Simulation summary

According to DFT-PBEsol, ZrVRu2 (P4/mmm) has a bulk modulus K of 222 GPa.
At the DFT-HSE06 level, IrGa2 (Immm) shows a bulk modulus K of 151 GPa.
At the PET-MAD-S 1.6 (machine-learned potential) level, As7 Ga6 In1 (I-4m2, tetragonal) shows a bulk modulus K of 61 GPa.
At the PET-OMat-S (machine-learned potential) level, Ag1 N2 Si1 Ti4 (P-6m2, hexagonal) shows a bulk modulus K of 149 GPa.
At the DFT-PBEsol level, Ta2WMo (P4mm) shows a bulk modulus K of 253 GPa.
At the MACE-MPA-0 (machine-learned potential) level, Ga1 In1 Lu1 Y1 (P4mm, tetragonal) (remark: doubtful: it relaxed to a cell whose proportions differ from the given one's by over 8%) shows a bulk modulus K of 61 GPa.
At the DFT-PBEsol level, ordered Cd0.25Hg0.75Se0.75Te0.25 (R3m, rhombohedral) shows a bulk modulus K of 48 GPa.
At the HSEsol level, KScTe2 (P63/mmc) shows a bulk modulus K of 34 GPa.
According to PET-OMat-S+D3(BJ) (machine-learned potential), Sr2Ca2Mg2AsP3 (Cm) has a bulk modulus K of 48 GPa.
According to DFT-HSE06, Ag1 Se2 Y1 (P-3m1, trigonal) has a bulk modulus K of 57 GPa.
At the PET-OMAD-S (machine-learned potential) level, Cs2Zn2SnTe4 (C2/m) shows a bulk modulus K of 22 GPa.
According to SevenNet-0 (machine-learned potential), ordered SrCo3Al0.5Ga1.5 (P-6m2, hexagonal) has a bulk modulus K of 111 GPa.
According to DFT-r2SCAN, F6 K2 Na1 Zn1 (I4/m, tetragonal) (remark: doubtful) has a bulk modulus K of 50 GPa.
At the BLYP level, BaPtZn (P-6m2) shows a bulk modulus K of 53 GPa.
At the DFT-PBEsol level, Al1 Nb1 Ni1 Ru1 (F-43m, cubic) shows a bulk modulus K of 217 GPa.
According to DFT-HSE06, N1 Pd1 Zn3 (Pm-3m, cubic) has a bulk modulus K of 118 GPa.
According to DFT-PBEsol, Au1 Mg2 Nb1 Pd2 (I4/mmm, tetragonal) has a bulk modulus K of 129 GPa.
At the MACE-MPA-0 (machine-learned potential) level, N4 Ta2 V1 Zr1 (P4mm, tetragonal) (remark: not the ground state) shows a bulk modulus K of 304 GPa.
According to PET-OMat-S (machine-learned potential), Al9 Ca2 La1 (R-3m, rhombohedral) has a bulk modulus K of 65 GPa.
At the DFT-HSE06 level, Ga3 Gd1 O6 (R3, rhombohedral) shows a bulk modulus K of 184 GPa.
According to MACE-MPA-0 (machine-learned potential), Mg1 Pd1 Sr1 Zn1 (R3m, rhombohedral) has a bulk modulus K of 32 GPa.
According to MACE-MPA-0 (machine-learned potential), Co2 Mo1 Nb2 Ta1 (Cmmm, orthorhombic) has a bulk modulus K of 203 GPa.
At the Stillinger-Weber (force field) level, ordered Cd0.4Zn0.6S0.2Te0.8 (R3m, rhombohedral) shows a bulk modulus K of 52 GPa.
At the PET-OMAD-S (machine-learned potential) level, B2 N1 P1 (P3m1, trigonal) shows a bulk modulus K of 214 GPa.